Simulation summary

With PBEsol on HSE06 geometries, we obtain for a Cd$_{Ge}$ center in rutile germanium(IV) oxide in P4$_2$/mnm (charge -1, spin 1/2, about D2h symmetry, nucleus: O with 2 Ge at 1.79 Å and 1 Cd at 2.11 Å, 2.11 Å from the atom with the most spin, mean of 2 alike) a ¹⁷O A$_{iso}$ of 4.46 MHz, a uniaxial hyperfine constant b of the oxygen-17 nucleus (A∥ = a + 2b) of 0.02 MHz and a net unpaired spin inside the atomic Voronoi polyhedron of -0.003 electrons.
Calculations on a Ga atom (bonded to 5 O; 2.37 Å from the defect) at interstitial H (charge -1; as a hydroxyl; nearest metals Ga at 2.4 Å, Zn at 2.5 Å, Zn at 2.7 Å, Ga at 3.2 Å and Ga at 3.2 Å) in non-crystalline Ga-Zn oxide of metal composition Ga:Zn = 2:1 with r²SCAN (remark: such values missed their lab check; a learned potential made the glass; metals trap two of the electrons) yield a C_Q(⁷¹Ga) of 9.6 MHz and an asymmetry parameter η of the electric field gradient tensor of 0.89.
Calculations on a Vac$_{Ga}$-B$_{Ga}$ pair in zincblende gallium monoarsenide in F$\bar{4}$3m (charge -1, spin 1, about Cs symmetry, nucleus: As with 4 Ga at 2.45 to 2.48 Å, 7.9 Å from the atom with the most spin, mean of 2 alike) with DD-PBE0 on HSE06 geometries (remark: the isotropic part lacks core polarization) yield an isotropic hyperfine coupling to arsenic-75 of 6.73 MHz and an axial hyperfine interaction parameter b for ⁷⁵As (where A∥ = a + 2b) of 8.17 MHz.
Calculations on the band of the umbrella of CH3 bonded to N (mixed with the antisymmetric deformation of CH3 bonded to Si; 2 modes per cell) at the reacting site after the step SiMe3(NMe2) → SiMe3* + NMe2* on bare InAs(110) surface (cell area 1.6 nm²) with rev-vdW-DF2 (remark: the product may have lower forms) yield an intensity-weighted average harmonic wavenumber of 1387 cm^-1.